{"formula": "beta-lithium orthotantalate", "case": "W incorporated on the Ta sublattice", "xc": "r²SCAN with HSE06 band edges", "transition level above valence band (+1/0) [eV]": 4.47, "transition level below conduction band (+1/0) [eV]": 1.74, "transition level above valence band (0/-1) [eV]": 4.89, "transition level below conduction band (0/-1) [eV]": 1.33, "transition level above valence band (-1/-2) [eV]": 5.25, "transition level below conduction band (-1/-2) [eV]": 0.97}
{"formula": "LiSr2BeB3O8", "sg": "P21/c, No. 14", "case": "at 300 K", "xc": "DFT (r2SCAN)", "heat capacity weighted anharmonic linewidth percent of frequency": 4.1}
{"formula": "R-niobia", "sg": "C2/m, No. 12", "case": "S incorporated on the O sublattice, site 4i at 0.15 0 0.51, in the growth that favours it most", "xc": "r²SCAN with HSE06 band edges", "remark": "further charges may be stable", "formation energy with Fermi level at valence band top (charge +4) [eV]": -9.14, "formation energy with Fermi level at valence band top (charge +3) [eV]": -5.57, "formation energy with Fermi level at valence band top (charge +2) [eV]": -3.49, "formation energy with Fermi level at valence band top (charge +1) [eV]": -0.52, "formation energy with Fermi level at valence band top (charge 0) [eV]": 1.67}
{"formula": "BaIrIn4", "sg": "Pmma", "xc": "HSE06+SOC", "undoped Seebeck coefficient (c, 300 K) [μV/K]": 1, "undoped Seebeck coefficient (c, 600 K) [μV/K]": 5, "undoped Seebeck coefficient (c, 900 K) [μV/K]": 9}
{"formula": "calcium metavanadate", "sg": "C2/m, No. 12", "case": "O vacancy, site 4i at 0.09 0 0.73, in the growth that favours it most", "xc": "r²SCAN with HSE06 band edges", "remark": "further charges may be stable", "formation energy with Fermi level at valence band top (charge 0) [eV]": 2.43}
{"formula": "Au4Th3", "sg": "R-3, No. 148", "xc": "DFT (r2SCAN)", "field gradient's asymmetry (Th)": 0.10}
{"formula": "CoPt6Cu", "sg": "Fm-3m", "xc": "DFT (r2SCAN)", "mean Bader basin volume (Co) [Å³]": 9.7, "mean Bader basin volume (Pt) [Å³]": 16.0, "mean Bader basin volume (Cu) [Å³]": 9.8}
{"formula": "In2Sr2O5", "sg": "C2/m, No. 12", "case": "Cl incorporated on the O sublattice, site 2a at 0 0 0, in the growth that favours it most", "xc": "r²SCAN with HSE06 band edges", "remark": "further charges may be stable", "formation energy with Fermi level at valence band top (charge +1) [eV]": -0.44}